Calculated properties

1. Al6PN5 (P31m): PBE energy of mixing from AlN and AlP in the P63mc structure 120.6 meV/atom